Simulation summary

| Compound | Space group | Case | Method | Result |
|---|---|---|---|---|
| Pd₃Ag₂ | P4/mmm | -1% biaxial strain in the (001) plane | HSE06 | average volume per atom 15.8 A^3/atom |
| TaCu₃ | Pmmn | - | PBEsol | mean density of states in a window of roughly ±0.4 eV centred on E_F 0.348 states/eV per atom; Hill-averaged shear modulus G_H 67.05 GPa; Young's modulus (Voigt–Reuss–Hill average) 180.3 GPa; highest Γ-point phonon frequency of the simulation cell 246.9 1/cm; Hill-averaged Poisson ratio 0.344; aggregate compressional wave velocity V_P 4.857 km s⁻¹ |
| Mo₂TiS₆ | P3̄1m | on the lattice of Hf2TiS6 | HSE06 | computed E_g 0.00 eV |
| LiYbGa | P-6m2 | - | r2SCAN | E_f -0.34 eV per atom |